DFT results

MgV2O6 [C2/m], As substituting for O (2-fold site), 1 in 36 by HSE06 hybrid DFT => net spin magnetization integrated over the cell 1 μ_B, maximum spin magnetic moment on a single atom 0.248 μ_B
Cd5HgS2Te4 [No. 156], As_Te (site 4 of 4), 1 in 12 by PBE0 (remark: doubtful: a missing or small moment may come from starting with too little spin, or none) => net spin magnetization integrated over the cell 0.000 μ_B, maximum spin magnetic moment on a single atom 0.000 μ_B
La2W2O9 [P-1], Sc substituting for W (5-fold site), 1 in 4 by optB86b-vdW => net spin magnetization integrated over the cell 3.001 μ_B, maximum spin magnetic moment on a single atom 0.579 μ_B
Ba2SiS4 [Ama2], Sb substituting for Si, 1 in 4 by DFT (PBEsol) => net spin magnetization integrated over the cell 1 μ_B, maximum spin magnetic moment on a single atom 0.213 μ_B
PbTi3O7 [No. 11], Sc_Ti (site 3 of 3), 1 in 12 by r²SCAN+rVV10 (remark: doubtful: the moment doesn't fit the electron count, so bands are partly filled on this k-mesh) => net spin magnetization integrated over the cell 0.581 μ_B, maximum spin magnetic moment on a single atom 0.070 μ_B
LiGaO2 [No. 122], v_Li⁰, 32-atom cell by r2SCAN meta-GGA => net spin magnetization integrated over the cell 1 μ_B, maximum spin magnetic moment on a single atom 0.227 μ_B
UOTe [No. 129], Cl_O, 1 in 8 by DFT (PBEsol) => net spin magnetization integrated over the cell 16.94 μ_B, maximum spin magnetic moment on a single atom 1.748 μ_B
2H-YCuO2, Ti_Y, 1 in 8 by DFT (PBEsol) => net spin magnetization integrated over the cell 1 μ_B, maximum spin magnetic moment on a single atom 0.676 μ_B
Cs2BrClF2 [No. 107], v_Cs⁰ (site 2 of 2), 30-atom cell by AM05 => net spin magnetization integrated over the cell 0.994 μ_B, maximum spin magnetic moment on a single atom 0.100 μ_B
perovskite KTaO3, Sn_Ta, 1 in 8 by r2SCAN meta-GGA (remark: doubtful) => net spin magnetization integrated over the cell 0.332 μ_B, maximum spin magnetic moment on a single atom 0.032 μ_B
MgCd5Te6 [P2], Bi substituting for Cd (site 3 of 3), 1 in 10 by mBEEF (remark: doubtful) => net spin magnetization integrated over the cell 0.248 μ_B, maximum spin magnetic moment on a single atom 0.064 μ_B
CuSeO4 [No. 15], Nb_Se, 1 in 6 by DFT (PBEsol) => net spin magnetization integrated over the cell 5 μ_B, maximum spin magnetic moment on a single atom 0.606 μ_B